- Li3VSe4 (P-43m): PET-OMat-S (machine-learned potential) Hill-averaged shear modulus G_H 4.22 GPa, Young's modulus (Voigt–Reuss–Hill average) 11.04 GPa, single-crystal elastic constant C11 24.04 GPa, single-crystal elastic constant C12 2.39 GPa, single-crystal elastic constant C44 1.97 GPa, ν_VRH 0.308